Computed values

- bare Ru(0001), reaction HfCpCl3 → Hf(C5H5)Cl2* + Cl* (HfCpCl3 = trichloro(cyclopentadienyl)hafnium) at a full inhibitor layer of aniline (bound by aniline → C6H6N* + ½ H2; 1.9 per nm²), 1.57 nm² cell, gas at 10 Pa: transition-state theory on optB88-vdW//r2SCAN+rVV10 (remark: not checked against measurements; an unconfirmed saddle; the inhibitors move aside, over an unknown barrier; the product can fall back, so it assumes a further step that takes 1 s; with estimated vibrations) log10 of the site-normalized net reaction rate in s⁻¹ at 150 °C, with competing channels neglected -10.9, log10 of the site-normalized net reaction rate in s⁻¹ at 250 °C, with competing channels neglected -8.7, log10 of the site-normalized net reaction rate in s⁻¹ at 350 °C, with competing channels neglected -7.2
- ZnInGaO4 (R3m, rhombohedral), Ti dopant on an In site, ordered model, charge +1, no free-carrier scattering, averaged over directions: HSE06 (partly with r2SCAN force constants) + T-matrix and Boltzmann transport (remark: the same calculation in r2SCAN missed its lab check on dopants that give free carriers; the defect's scattering is probably a little low; the change in the bonds probably reaches beyond the atoms calculated; the real, disordered material conducts heat much less well) defect density threshold for 10% suppression of κph at T = 300 K 8.1e+19 cm^-3